v2-sregTM predicts that substitutional Fe on the Mo site in vanadyl molybdate (P4/n) (1 in 4) has a D(E) averaged from about 0.4 eV below to about 0.4 eV above EF of 0.105 states/eV per atom, a spin polarization near the Fermi level of -63.42 %, a net spin magnetization integrated over the cell of 3.999 μ_B and a maximum atom-resolved spin moment of 3.610 μ_B.
PET-OMat-S (machine-learned potential) predicts that Sb substituting for As in BaNbNiAs2 (I-4m2) (1 in 10) has a ΔE_sub of 0.86 eV.
GW (G₀W₀@HSE06) predicts that substitutional Ti on the Zr site (site 2 of 2) in CaGeO5Zr (P-1) (1 in 4) has a theoretical largest energy gap near the Fermi level of 6.177 eV and a theoretical energy of the lowest unoccupied state relative to the highest occupied state of 6.177 eV.
PBEsol+DMFT predicts that a (10-10)-oriented Co3GeY2 surface (P6_3/mmc) (9.0 Å film) has a maximum long-time d-shell magnetic moment in the paramagnetic phase of 0.761 μ_B, a maximum instantaneous local moment of a d shell of 1.524 μ_B and a quasiparticle mass renormalization of 1.797.
MACE-MPA-0 (machine-learned potential) gives O5STa2Zn (Pm) (far pair) a pair binding energy (negative = bound) of -0.448 eV.
HSE06 hybrid DFT gives Cu5NiPt (P1) (remark: doubtful: it includes the strain energy of another functional's geometry) a formation energy referenced to the R-3 phases of PtNi6 and PtCu6 of 62.38 meV atom⁻¹.
HSE06 hybrid DFT predicts that substitutional Sb on the Se site in CuKNa4O2Se (P4/mmm) (1 in 4) has a theoretical largest energy gap near the Fermi level of 1.430 eV, a theoretical energy of the lowest unoccupied state relative to the highest occupied state of 0.000 eV, a net spin magnetization integrated over the cell of 1 μ_B and a maximum atom-resolved spin moment of 0.493 μ_B.
PET-OMat-S (machine-learned potential) predicts that SrFeN2 (P21/c) has a cell volume per atom of 14.5 Å³ per atom.
DFT (PBEsol) gives a (110)-oriented Fe8Ga surface (I4/mmm) (6.0 Å film) a net magnetization of 2.10 μB per atom.
DFT (PBEsol) gives a (100)-oriented Cd5OS4 surface (I-4m2) (8.1 Å film) (remark: doubtful: the cells may differ in a second way, such as a distortion that only some of them made, so their differences needn't come from the stated change) a surface energy γ of 0.45 J/m^2.
HISS gives the (10-10) surface of LaAgAl4Ge2 (R-3m) (3.7 Å film) a theoretical energy gap of 0.00 eV.
r2SCAN meta-GGA predicts that ordered BiTa0.5Nb0.5O4 (P2) has a lattice constant a of 5.273 Å, a cell parameter along the b axis of 5.652 Å, a lattice constant c of 5.392 Å, a ρ_calc of 8.524 g/cm³, a mean NN distance of 2.004 Å and a β angle of the conventional unit cell of 96.39 °.
PET-OMat-S (machine-learned potential) gives substitutional S on the N site (next to 1 Hf, 1 Ti and 4 Zr) in ordered Hf0.5Zr0.25Ti0.25N (P4mm) (1 in 16) a ΔE_sub of 2.90 eV.
optB88-vdW predicts that a sheet of AlBiSe (P21/m) (2 layers) has an electron affinity (EA) of 3.64 eV.
HISS+SOC gives the (11-20) surface of MgScCu2Ga2 (P-3m1) (10.6 Å film) a D(E) averaged from about 0.2 eV below to about 0.2 eV above EF of 0.382 states/eV per atom.
HSE06 hybrid DFT predicts that a (10-10)-oriented Fe3Sc2Si surface (P6_3/mmc) (8.5 Å film) has a theoretical energy gap of 0.00 eV.
optB86b-vdW predicts that Sb2TeSeBr2 (Pm) has a cell volume per atom of 31.5 Å³ per atom.
DFT (PBEsol) gives a (100)-oriented ordered PbS0.5Se0.25Te0.25 surface (C2/m) (14.0 Å film) an ionization potential (IP) of 5.36 eV.
DFT-LDA predicts that a (11-20)-oriented hcp gold surface (P6_3/mmc) (7.2 Å film) (remark: doubtful) has a D(E) averaged from about 0.2 eV below to about 0.2 eV above EF of 0.265 states/eV per atom.
DFT (PBEsol) predicts that ordered FeSi1.5Ge2.5As1.5P2.5 (P1) has a lowest photon energy hν with α ≥ 10 μm⁻¹ of 1.538 eV, a power reflection coefficient at 589 nm of 51.49 %, a n(589 nm) of 5.567, an extinction coefficient at 589 nm of 1.667, a n(193 nm) of 1.124 and an extinction coefficient at 193 nm of 2.914.
r2SCAN meta-GGA gives AgAl6Cu2Ni (Cm) a lattice constant a of 12.25 Å, a cell parameter along the b axis of 4.122 Å, a lattice constant c of 7.257 Å, a ρ_calc of 5.042 g/cm³, a mean NN distance of 2.444 Å and a β angle of the conventional unit cell of 125.0 °.
DFT (PBEsol) predicts that a (11-20) film of KTl (about 11 Å thick) has a lattice constant a of 9.237 Å, a cell parameter along the b axis of 12.39 Å, a mean NN distance of 3.340 Å and a z_max − z_min of the atomic positions of 9.179 Å.
SOGGA predicts that a neutral Mg-on-In antisite in Mg2InN (R-3m) (28-atom cell) has a D(E) averaged from about 0.4 eV below to about 0.4 eV above EF of 0.254 states/eV per atom.
r2SCAN meta-GGA gives Ga2In2PdSr (Cmc2_1) a cell volume per atom of 22.4 Å³ per atom.
HISS gives a (110)-oriented Cu2La3Zn surface (P4/mmm) (5.1 Å film) (remark: doubtful) a D(E) averaged from about 0.2 eV below to about 0.2 eV above EF of 0.893 states/eV per atom.
DFT (PBEsol) gives ordered Sr0.5Ca0.5Mg2AsP (Cmmm) (remark: doubtful: the gap is so narrow that the bands may be inverted) an electron band mass of 0.26 m_0.
DFT (PBEsol) predicts that substitutional Se on the Ni site in 2H-barium nickelate (1 in 6) has a ΔE_sub of 0.86 eV.
r2SCAN meta-GGA predicts that CdZn3Se3Te (R3m) has an arithmetic mean of the Voigt and Reuss shear moduli of 23.99 GPa, a VRH-averaged elastic modulus E of 63.13 GPa, a C11 of 96.35 GPa, a C12 of 42.80 GPa, a C13 of 34.13 GPa and a C33 of 99.72 GPa.
SCAN+rVV10 gives CdHg3SSe3 (Amm2) a formation energy referenced to the Amm2 phases of Cd4SSe3 and Hg4SSe3 of -2.521 meV atom⁻¹.
DFT (PBEsol) gives a neutral native Cd interstitial in Cd7Se6Te (R3m) (42-atom cell, from the pure elements) an energy of formation of 1.73 eV.
r²SCAN+D3(BJ) gives As2Au3CsRb2 (R-3m) (remark: doubtful) an electron band mass of 0.33 m_0.
r²SCAN+D3(BJ)-ATM gives substitutional Ag on the Mg site in Ba2H6Mg (Fm-3m) (1 in 8) a ΔE_sub of 2.79 eV.